{"compound": "Ni2In3", "space_group": "P-3m1, #164", "system": "-2.4% strain applied along the [0001] axis", "method": "SG4", "electronic density of states near the Fermi level (within about 0.2 eV) [states/eV per atom]": 0.350, "σ_uniaxial (tensile > 0) [GPa]": -4.554}
{"compound": "Zr2VN3", "space_group": "Immm, #71", "system": "+0.5% strain applied along the [100] axis", "method": "GGA-PBEsol", "electronic density of states near the Fermi level (within about 0.2 eV) [states/eV per atom]": 0.506, "near-EF spin polarization [%]": 25.09, "largest local magnetic moment (spin contribution) [μB]": 1.118, "E_strained − E_unstrained [meV per atom]": 0.305, "σ_uniaxial (tensile > 0) [GPa]": 1.740}